Task: estimate the PBEsol against the same mixture relaxed again result for hexagonal LiMg3Ti2B12 (P6mm, hexagonal) (compare: mixture).
Answer: formation energy with respect to competing phases (PBEsol) 49 meV per atom

Task: estimate the PBEsol against the same mixture relaxed again result for KMoO3 (Pm-3m) (compare: mixture).
Answer: formation energy with respect to competing phases (PBEsol) -28 meV per atom